Calculations on Te2SO7 [No. 31] with r2SCAN+rVV10 yield an elastic constant C44 of 28.2 GPa, an elastic constant C55 of 28.4 GPa and an elastic constant C66 of 24.1 GPa. With DFT (r2SCAN), we obtain for Ca2In3Ga2 [No. 12] an elastic constant C46 of -7.7 GPa. Calculations on Ca2WMoO6 [C2/m] with r2SCAN+U yield an elastic constant C44 of 83.2 GPa, an elastic constant C55 of 97.2 GPa, an elastic constant C66 of 38.6 GPa, an elastic constant C15 of 39.8 GPa, an elastic constant C25 of -39.1 GPa and an elastic constant C35 of -32.9 GPa. With DFT (r2SCAN), we obtain for rubidium metaphosphate [No. 14] an elastic constant C44 of 21.8 GPa, an elastic constant C55 of 15.0 GPa, an elastic constant C66 of 14.1 GPa, an elastic constant C15 of 1.4 GPa, an elastic constant C25 of 7.4 GPa and an elastic constant C35 of 2.8 GPa. Calculations on Rb2Ti(PO4)2 [No. 147] with DFT (r2SCAN) yield an elastic constant C15 of 1.2 GPa. With DFT (r2SCAN), we obtain for hafnium carbodiimide [No. 60] an elastic constant C44 of 13.6 GPa, an elastic constant C55 of 33.5 GPa and an elastic constant C66 of 52.7 GPa. With DFT (r2SCAN), we obtain for SrNiSn [No. 12] an elastic constant C46 of 6.7 GPa. With DFT (r2SCAN), we obtain for Ti3Ni2Rh [No. 10] an elastic constant C44 of 62.8 GPa, an elastic constant C55 of 62.5 GPa, an elastic constant C66 of 31.0 GPa, an elastic constant C15 of -25.3 GPa, an elastic constant C25 of 21.3 GPa and an elastic constant C35 of -2.3 GPa. With DFT (r2SCAN), we obtain for Ti2TaZn3 [No. 123] an elastic constant C11 of 241 GPa, an elastic constant C12 of 61.9 GPa, an elastic constant C13 of 103 GPa, an elastic constant C33 of 180 GPa, an elastic constant C44 of 119 GPa and an elastic constant C66 of 44.7 GPa. With r2SCAN+rVV10, we obtain for C16H18Cu3N2O18P4 [P-1] an elastic constant C45 of -1.1 GPa, an elastic constant C46 of -7.2 GPa and an elastic constant C56 of -1.9 GPa. Calculations on Hf2Zr3P2Te4 [No. 166] with r2SCAN+rVV10 yield an elastic constant C11 of 141 GPa, an elastic constant C12 of 41.1 GPa, an elastic constant C13 of 33.0 GPa, an elastic constant C33 of 83.8 GPa, an elastic constant C44 of 28.3 GPa and an elastic constant C14 of 7.3 GPa. With DFT (r2SCAN), we obtain for Hf2TaCo2 [No. 71] an elastic constant C11 of 249 GPa, an elastic constant C12 of 159 GPa, an elastic constant C13 of 134 GPa, an elastic constant C22 of 275 GPa, an elastic constant C23 of 113 GPa and an elastic constant C33 of 249 GPa.